The reaction O-H* + Ru(EtCp)2 → O-Ru(EtCp)* + EtCpH (Ru(EtCp)2 = bis(ethylcyclopentadienyl)ruthenium) at a full inhibitor layer of tris(dimethylamino)(methyl)silane (bound by SiMe(NMe2)3 + H* → SiC5H15N2* + C2H7N; 1.4 per nm²), less one molecule per cell, on amorphous SiO2 with 4.1 OH per nm² (1.45 nm² cell, gas at 10 Pa) was studied in transition-state theory on optB88-vdW//r²SCAN+rVV10 (remark: not checked against measurements; one patch of a glass that a learned potential made; the product can fall back, so it assumes a further step that takes 1 s; the slab has a lower form; with estimated vibrations), where its log₁₀ of the net reaction rate per surface site (s⁻¹) at 150 °C, side reactions ignored equals -9.6, its log₁₀ of the net reaction rate per surface site (s⁻¹) at 250 °C, side reactions ignored equals -7.6 and its log₁₀ of the net reaction rate per surface site (s⁻¹) at 350 °C, side reactions ignored equals -8.6.
Within transition-state theory on optB88-vdW//r²SCAN+rVV10, the reaction O-[C4H12NSi]* + HfCl4 → O-HfCl3* + [C4H12NSi]Cl at a full inhibitor layer of bis(dimethylamino)dimethylsilane (bound by SiMe2(NMe2)2 + H* → SiC4H12N* + C2H7N; 1.8 per nm²) on amorphous Al2O3 film surface with an areal OH density of 7.2/nm² (lateral cell area 1.11 nm², under 10 Pa of gas) (remark: not checked against measurements; an unconfirmed saddle; one patch of a glass that a learned potential made; the separated products may be too high; the slab has a lower form; with estimated vibrations) is found to have a log₁₀ of the net reaction rate per surface site (s⁻¹) at 150 °C, side reactions ignored of -10.8, a log₁₀ of the net reaction rate per surface site (s⁻¹) at 250 °C, side reactions ignored of -9.0 and a log₁₀ of the net reaction rate per surface site (s⁻¹) at 350 °C, side reactions ignored of -7.8.
Within transition-state theory on rev-vdW-DF2//r²SCAN+rVV10, the reaction HfCl4 → HfCl3* + Cl* at a full inhibitor layer of (dimethylamino)trimethylsilane (bound by SiMe3(NMe2) → SiC5H14N* + ½ H2; 2.0 per nm²) on clean Cu(100) (lateral cell area 1.01 nm², under 10 Pa of gas) (remark: not checked against measurements; from a constrained structure, not a true saddle; the inhibitors move aside, over an unknown barrier; the product can fall back, so it assumes a further step that takes 1 s; the top may be a constrained point on the way into the layer; with estimated vibrations) is found to have a log₁₀ of the net reaction rate per surface site (s⁻¹) at 150 °C, side reactions ignored of -4.9, a log₁₀ of the net reaction rate per surface site (s⁻¹) at 250 °C, side reactions ignored of -6.2 and a log₁₀ of the net reaction rate per surface site (s⁻¹) at 350 °C, side reactions ignored of -7.1.
The reaction Ru(EtCp)2 → C14H17Ru* + H* (by C-H scission; Ru(EtCp)2 = bis(ethylcyclopentadienyl)ruthenium) at a full inhibitor layer of hexanethiol (bound by HexSH → C6H13S* + ½ H2; 5.7 per nm²) on clean Ru(0001) (lateral cell area 1.57 nm², under 10 Pa of gas) was studied in transition-state theory on rev-vdW-DF2//r²SCAN+rVV10 (remark: not checked against measurements; a structure isn't fully relaxed; from a constrained structure, not a true saddle; the final products' energy is unknown; the inhibitors move aside, over an unknown barrier; with estimated vibrations), where its log₁₀ of the net reaction rate per surface site (s⁻¹) at 150 °C, side reactions ignored equals -75.4, its log₁₀ of the net reaction rate per surface site (s⁻¹) at 250 °C, side reactions ignored equals -61.3 and its log₁₀ of the net reaction rate per surface site (s⁻¹) at 350 °C, side reactions ignored equals -51.7.
The reaction MoCp2H2 → C10H11Mo* + H* (by C-H scission; MoCp2H2 = bis(cyclopentadienyl)dihydridomolybdenum) at a full inhibitor layer of butanethiol (bound by BuSH → C4H9S* + ½ H2; 5.9 per nm²), less one molecule per cell, on clean Mo(110) (lateral cell area 1.54 nm², under 10 Pa of gas) was studied in transition-state theory on optB88-vdW//r²SCAN+rVV10 (remark: not checked against measurements; assumes that the H is carried off; from a constrained structure, not a true saddle; the inhibitors move aside, over an unknown barrier; the top may be a constrained point on the way into the layer; with estimated vibrations), where its log₁₀ of the net reaction rate per surface site (s⁻¹) at 150 °C, side reactions ignored equals -8.6, its log₁₀ of the net reaction rate per surface site (s⁻¹) at 250 °C, side reactions ignored equals -7.1 and its log₁₀ of the net reaction rate per surface site (s⁻¹) at 350 °C, side reactions ignored equals -6.1.
The reaction [C6H6N]* + MoO2Br2 → Br* + [C6H6N]MoO2Br at a full inhibitor layer of aniline (bound by aniline → C6H6N* + ½ H2; 4.5 per nm²) on bare TiN(100) (1.78 nm² cell, gas at 10 Pa) was studied in transition-state theory on rev-vdW-DF2//r²SCAN+rVV10 (remark: not checked against measurements; from a constrained structure, not a true saddle; in the adsorbed product the ligand only bridges to the surface; its electronic state is in doubt; other bonds change too; the top may be a constrained point on the way into the layer; with estimated vibrations), where its log₁₀ of the net reaction rate per surface site (s⁻¹) at 250 °C, side reactions ignored equals -20.8, its log₁₀ of the net reaction rate per surface site (s⁻¹) at 400 °C, side reactions ignored equals -16.5 and its log₁₀ of the net reaction rate per surface site (s⁻¹) at 550 °C, side reactions ignored equals -13.8.
The reaction O-H* + Mo(NtBu)2(NMe2)2 → O-Mo(NtBu)2(NMe2)* + HNMe2 (Mo(NtBu)2(NMe2)2 = bis(tert-butylimido)bis(dimethylamido)molybdenum) on hydroxylated monoclinic ZrO2(-111) with 4.5 bridging OH nm⁻² (lateral cell area 1.33 nm², under 10 Pa of gas) was studied in transition-state theory on rev-vdW-DF2//r²SCAN+rVV10 (remark: this method missed its lab check on sticking probabilities; a lower path may exist; includes a rearrangement of the surface), where its log₁₀ of the net reaction rate per surface site (s⁻¹) at 150 °C, side reactions ignored equals 4.0, its log₁₀ of the net reaction rate per surface site (s⁻¹) at 250 °C, side reactions ignored equals 2.3, its log₁₀ of the net reaction rate per surface site (s⁻¹) at 350 °C, side reactions ignored equals 0.8 and its log₁₀ of the net reaction rate per surface site (s⁻¹) at 450 °C, side reactions ignored equals -0.3.
The reaction Mo(cht)(CO)3 → C10H7MoO3* + H* (by C-H scission; Mo(cht)(CO)3 = tricarbonyl(cycloheptatriene)molybdenum) at a full inhibitor layer of acetylacetone (enol) (bound by Hacac → C5H7O2* + ½ H2; 2.7 per nm²), less one molecule per cell, on clean W(110) (lateral cell area 1.48 nm², under 10 Pa of gas) was studied in transition-state theory on r²SCAN+rVV10 (remark: not checked against measurements; assumes that the H is carried off; with estimated vibrations), where its log₁₀ of the net reaction rate per surface site (s⁻¹) at 150 °C, side reactions ignored equals 4.2, its log₁₀ of the net reaction rate per surface site (s⁻¹) at 250 °C, side reactions ignored equals 4.1 and its log₁₀ of the net reaction rate per surface site (s⁻¹) at 350 °C, side reactions ignored equals 4.1.
The reaction O-H* + HfCl4 → O-HfCl3* + HCl at a full inhibitor layer of aniline (bound by aniline + OH* → C6H6N* + H2O; 4.2 per nm²), less one molecule per cell, on amorphous HfO2 film surface with an areal OH density of 6.7/nm² (lateral cell area 1.19 nm², under 10 Pa of gas) was studied in transition-state theory on rev-vdW-DF2//r²SCAN+rVV10 (remark: not checked against measurements; from a constrained structure, not a true saddle; one patch of a glass that a learned potential made; the top may be a constrained point on the way into the layer; with estimated vibrations), where its log₁₀ of the net reaction rate per surface site (s⁻¹) at 150 °C, side reactions ignored equals 0.0, its log₁₀ of the net reaction rate per surface site (s⁻¹) at 250 °C, side reactions ignored equals -0.3 and its log₁₀ of the net reaction rate per surface site (s⁻¹) at 350 °C, side reactions ignored equals -0.4.
Within transition-state theory on rev-vdW-DF2//r²SCAN+rVV10, the reaction N-H* + Ru(acac)3 → N-Ru(acac)2* + Hacac (Ru(acac)3 = tris(acetylacetonato)ruthenium) at a full inhibitor layer of acetic acid (bound by AcOH + NH2* → C2H3O2* + NH3; 4.3 per nm²) on amorphous Si3N4 surface with 4.3 NH2 nm⁻² and 4.3 NH nm⁻² (lateral cell area 1.16 nm², under 10 Pa of gas) (remark: not checked against measurements; crowded by its periodic images; from a constrained structure, not a true saddle; its edge-sharing tetrahedra may be unusually reactive; one patch of a glass that a learned potential made; the final products' energy is unknown; the slab has a lower form; with estimated vibrations) is found to have a log₁₀ of the net reaction rate per surface site (s⁻¹) at 150 °C, side reactions ignored of -43.1, a log₁₀ of the net reaction rate per surface site (s⁻¹) at 250 °C, side reactions ignored of -35.6 and a log₁₀ of the net reaction rate per surface site (s⁻¹) at 350 °C, side reactions ignored of -30.5.
The reaction O-H* + MoO2Cl2 → O-MoO2Cl* + HCl at a full inhibitor layer of (dimethylamino)trimethylsilane (bound by SiMe3(NMe2) + H* → SiC3H9* + C2H7N; 3.4 per nm²), less one molecule per cell, on Si(100)-(2×1), with one OH and one H on each dimer, and every OH on the same side of the row (1.18 nm² cell, gas at 10 Pa) was studied in transition-state theory on optB88-vdW//r²SCAN+rVV10 (remark: not checked against measurements; an unconfirmed saddle; with estimated vibrations), where its log₁₀ of the net reaction rate per surface site (s⁻¹) at 250 °C, side reactions ignored equals -0.5, its log₁₀ of the net reaction rate per surface site (s⁻¹) at 400 °C, side reactions ignored equals -0.6 and its log₁₀ of the net reaction rate per surface site (s⁻¹) at 550 °C, side reactions ignored equals -0.6.
The reaction O-H* + Hf(NMe2)4 → O-Hf(NMe2)3* + HNMe2 (Hf(NMe2)4 = tetrakis(dimethylamido)hafnium) at a full inhibitor layer of aniline (bound by aniline + OH* → C6H6N* + H2O; 3.9 per nm²), less one molecule per cell, on amorphous Ta2O5 film surface with an areal OH density of 4.7/nm² (lateral cell area 1.27 nm², under 10 Pa of gas) was studied in transition-state theory on HSE06-D3(BJ)//r²SCAN+rVV10 (remark: not checked against measurements; from a constrained structure, not a true saddle; one patch of a glass that a learned potential made; the slab has a lower form; the top may be a constrained point on the way into the layer; with estimated vibrations), where its log₁₀ of the net reaction rate per surface site (s⁻¹) at 150 °C, side reactions ignored equals -1.6, its log₁₀ of the net reaction rate per surface site (s⁻¹) at 250 °C, side reactions ignored equals -2.6 and its log₁₀ of the net reaction rate per surface site (s⁻¹) at 350 °C, side reactions ignored equals -3.3.
The reaction O-H* + MoCl5 → O-MoCl4* + HCl (with that O pulled off the surface) on a-MoO3 surface (4.1 OH nm⁻²) representing the native oxide of molybdenum (lateral cell area 1.46 nm², under 10 Pa of gas) was studied in transition-state theory on r²SCAN+rVV10 (remark: this method missed its lab check on sticking probabilities; an upper limit; from a constrained structure, not a true saddle; one patch of a glass that a learned potential made; other bonds change too; with estimated vibrations), where its log₁₀ of the net reaction rate per surface site (s⁻¹) at 150 °C, side reactions ignored equals 1.9, its log₁₀ of the net reaction rate per surface site (s⁻¹) at 250 °C, side reactions ignored equals 1.4, its log₁₀ of the net reaction rate per surface site (s⁻¹) at 350 °C, side reactions ignored equals 1.1 and its log₁₀ of the net reaction rate per surface site (s⁻¹) at 450 °C, side reactions ignored equals 0.9.
The reaction O-H* + MoCp2H2 → O-MoH2(C5H5)* + CpH (with that O pulled off the surface; MoCp2H2 = bis(cyclopentadienyl)dihydridomolybdenum) on Cu2O(100) with 5.6×10¹⁴ cm⁻² bridging OH (copper native oxide model) (lateral cell area 1.43 nm², under 10 Pa of gas) was studied in transition-state theory on optB88-vdW//r²SCAN+rVV10 (remark: r2SCAN+rVV10 missed its lab check on sticking probabilities; other bonds change too; with estimated vibrations), where its log₁₀ of the net reaction rate per surface site (s⁻¹) at 150 °C, side reactions ignored equals -11.2, its log₁₀ of the net reaction rate per surface site (s⁻¹) at 250 °C, side reactions ignored equals -9.3, its log₁₀ of the net reaction rate per surface site (s⁻¹) at 350 °C, side reactions ignored equals -8.0 and its log₁₀ of the net reaction rate per surface site (s⁻¹) at 450 °C, side reactions ignored equals -7.0.